| crystal | case | functional | remark | result |
|---|---|---|---|---|
| isolated Ni adatom at the A-type step (square microfacet) of Os(0001) | - | transition-state theory on PBEsol with r2SCAN+rVV10's prefactor | the same calculation in r2SCAN+rVV10 missed its lab check on barriers | downhill hop rate across the step edge, per path, 25 °C 1000 s⁻¹; downhill hop rate across the step edge, per path, 100 °C 87000 s⁻¹; downhill hop rate across the step edge, per path, 250 °C 1.4e+07 s⁻¹; downhill hop rate across the step edge, per path, 400 °C 2.2e+08 s⁻¹ |
| interstitial B in the subsurface of Al/Co-terminated CoAl(110) | 1.5 B nm⁻², minimum-energy site for 2.15 Å ≤ depth ≤ 4.3 Å | rev-vdW-DF2 | this method missed its lab check on pure metals; a whole plane shifted sideways, so it may depend on the slab's size | ΔE_abs for BH₃(g) → B(abs) + 3/2 H₂(g) (negative if exothermic) 1.43 eV; energy difference ΔE with respect to B at the surface adsorption site 2.39 eV |
| reaction Rh(EtCp)* + H* → Rh* + EtCpH* on Rh(100) | EtCpH: 1-ethylcyclopentadiene | optB88-vdW//rev-vdW-DF2 | this method puts whole depositions too far uphill | reaction energy for separately adsorbed reactants and products 0.49 eV |
| initially bare Si(100), with buckled dimers (p(2×2)), after adsorbing 13.5 F per nm² | removal of one surface atom as SiF2(g), 1.18 nm² cell | HSE06//r2SCAN+rVV10 | not checked against measurements; a rebuilt layer, which a real surface needn't reach; an upper bound | E_rem, lowest value among the sites found, any ligands sourced from the surface 1.95 eV |
| reaction Ru(dmpd)2* → Ru(CH3C(CH)CHC(CH2)CH3)(dmpd)* + H* on Ru(0001) precovered with 0.6 dmpd per nm² | 1.59 nm² cell, dmpd: 2,4-dimethylpentadienyl | harmonic transition-state theory on rev-vdW-DF2 | this method missed its lab check on clean surfaces' barriers; any barrier to entering the layer is left out; may be too fast, as any rise to the separated fragments isn't counted | log10 γ (reaction probability per gas-phase collision with the surface, no blocking by the layer, 300 °C) 0.0 |
| gaseous Ru(CO)4(NMe3) | name: tetracarbonyl(trimethylamine)ruthenium | binary-encounter-Bethe (BEB) theory on G0W0 levels//ωB97X-D3(BJ) | not checked against measurements | total electron-impact ionization cross section at 8 eV 0.134 Å²; total electron-impact ionization cross section at 10 eV 0.989 Å²; total electron-impact ionization cross section at 12 eV 2.12 Å²; total electron-impact ionization cross section at 15 eV 3.97 Å²; total electron-impact ionization cross section at 20 eV 9.78 Å²; total electron-impact ionization cross section at 30 eV 19.0 Å² |
| H-covered InP(001)-2×2 | reaction Sb2(g) → Sb2* (adsorption of a growth species), one H on each dimer, 1.39 nm² cell | rev-vdW-DF2//r2SCAN+rVV10 | not checked against measurements | adsorption energy, E_ads < 0 for a bound state -1.20 eV |
| amorphous In-Ga-Zn oxide (In:Ga:Zn = 3:2:1) | O atom (neighbours In at 2.03 Å (which has 4 O), Ga at 2.12 Å (4 O), In at 2.15 Å (6 O), In at 2.28 Å (5 O); 2.33 Å from the defect) at an O vacancy holding one H (charge +1; as H on metal; the missing O was bonded to 1 In, 1 Ga and 1 Zn; nearest metals Ga at 1.8 Å, Zn at 1.9 Å, In at 2.3 Å, Ga at 3.2 Å and Ga at 3.5 Å) | LAK ΔSCF on r2SCAN geometries | not checked against measurements; a learned potential made the glass; without the cell's charged background, about 0.2 eV higher per unit of positive charge | O 1s XPS binding energy shift vs. the mean over O atoms in the defect-free film 0.60 eV |